According to transition-state theory on r²SCAN+rVV10, the reaction [C4H9S]* + MoCl5 → Cl* + [C4H9S]MoCl4 at a full inhibitor layer of butanethiol (bound by BuSH → C4H9S* + H*; 0.7 per nm²) on dried amorphous SiO2, with strained, exposed Si and 1.4 free OH per nm² (1.45 nm² cell, gas at 10 Pa) (remark: not checked against measurements; an unconfirmed saddle; one patch of a glass that a learned potential made; the slab has a lower form; with estimated vibrations) has a log10(net TOF / s⁻¹) at 250 °C, without competing reactions of -2.8, a log10(net TOF / s⁻¹) at 400 °C, without competing reactions of -2.5 and a log10(net TOF / s⁻¹) at 550 °C, without competing reactions of -2.3. According to transition-state theory on r²SCAN+rVV10, the reaction N-H* + Hf(OiPr)4 → N-Hf(OiPr)3* + iPrOH (Hf(OiPr)4 = tetraisopropoxohafnium) at a full inhibitor layer of acetic acid (bound by AcOH + NH2* → C2H3O2* + NH3; 4.3 per nm²) on amorphous Si3N4 with 4.3 NH2 and 4.3 NH per nm² (1.16 nm² cell, gas at 10 Pa) (remark: not checked against measurements; crowded by its periodic images; its edge-sharing tetrahedra may be unusually reactive; one patch of a glass that a learned potential made; the slab has a lower form; with estimated vibrations) has a log10(net TOF / s⁻¹) at 150 °C, without competing reactions of -12.5, a log10(net TOF / s⁻¹) at 250 °C, without competing reactions of -11.4 and a log10(net TOF / s⁻¹) at 350 °C, without competing reactions of -10.7. At the transition-state theory on rev-vdW-DF2//r²SCAN+rVV10 level, the reaction [C4H9S]* + Ru(tmm)(CO)3 → [C4H9S]Ru(tmm)(CO)2* + CO (Ru(tmm)(CO)3 = tricarbonyl(trimethylenemethane)ruthenium) at a full inhibitor layer of butanethiol (bound by BuSH + OH* → C4H9S* + H2O; 3.3 per nm²) on non-crystalline HfO₂ with 6.7 surface OH groups per square nanometer (1.19 nm² cell, gas at 10 Pa) (remark: not checked against measurements; an unconfirmed saddle; one patch of a glass that a learned potential made; with estimated vibrations) shows a log10(net TOF / s⁻¹) at 150 °C, without competing reactions of -13.9, a log10(net TOF / s⁻¹) at 250 °C, without competing reactions of -11.2 and a log10(net TOF / s⁻¹) at 350 °C, without competing reactions of -9.4. At the transition-state theory on rev-vdW-DF2//r²SCAN+rVV10 level, the reaction [C2H3O2]* + Mo(CO)6 → [C2H3O2]Mo(CO)5* + CO at a full inhibitor layer of acetic acid (bound by AcOH + OH* → C2H3O2* + H2O; 5.4 per nm²) on non-crystalline Al₂O₃ with 7.2 surface OH groups per square nanometer (1.11 nm² cell, gas at 10 Pa) (remark: not checked against measurements; one patch of a glass that a learned potential made; the reference layer relaxed to a lower form; the slab has a lower form; with estimated vibrations) shows a log10(net TOF / s⁻¹) at 150 °C, without competing reactions of -11.2, a log10(net TOF / s⁻¹) at 250 °C, without competing reactions of -9.0 and a log10(net TOF / s⁻¹) at 350 °C, without competing reactions of -7.4. At the transition-state theory on rev-vdW-DF2//r²SCAN+rVV10 level, the reaction RuCpEt(CO)2 → Ru(C5H5)Et(CO)* + CO* (RuCpEt(CO)2 = dicarbonyl(cyclopentadienyl)(ethyl)ruthenium) at a full inhibitor layer of aniline (bound by aniline → C6H6N* + ½ H2; 1.9 per nm²) on clean (0001) surface of ruthenium (1.57 nm² cell, gas at 10 Pa) (remark: not checked against measurements; the inhibitors move aside, over an unknown barrier; the product can fall back, so it assumes a further step that takes 1 s; with estimated vibrations) shows a log10(net TOF / s⁻¹) at 150 °C, without competing reactions of 3.4, a log10(net TOF / s⁻¹) at 250 °C, without competing reactions of 1.8 and a log10(net TOF / s⁻¹) at 350 °C, without competing reactions of -0.8. At the transition-state theory on rev-vdW-DF2//r²SCAN+rVV10 level, the reaction HfI4 → HfI3* + I* at a full inhibitor layer of acetylacetone (enol) (bound by Hacac → C5H7O2* + ½ H2; 2.7 per nm²) on bare W(110) (1.48 nm² cell, gas at 10 Pa) (remark: not checked against measurements; from a constrained structure, not a true saddle; the product can fall back, so it assumes a further step that takes 1 s; with estimated vibrations) shows a log10(net TOF / s⁻¹) at 150 °C, without competing reactions of -22.3, a log10(net TOF / s⁻¹) at 250 °C, without competing reactions of -20.8 and a log10(net TOF / s⁻¹) at 350 °C, without competing reactions of -19.7. At the transition-state theory on rev-vdW-DF2//r²SCAN+rVV10 level, the reaction Ru(EtCp)2 → C14H17Ru* + H* (by C-H scission; Ru(EtCp)2 = bis(ethylcyclopentadienyl)ruthenium) at a full inhibitor layer of 3-hexyne (bound by hexyne → C6H9* + ½ H2; 3.3 per nm²), less one molecule per cell, on clean (110) surface of molybdenum (1.54 nm² cell, gas at 10 Pa) (remark: not checked against measurements; assumes that the H is carried off; with estimated vibrations) shows a log10(net TOF / s⁻¹) at 150 °C, without competing reactions of 0.1, a log10(net TOF / s⁻¹) at 250 °C, without competing reactions of -0.2 and a log10(net TOF / s⁻¹) at 350 °C, without competing reactions of -0.4.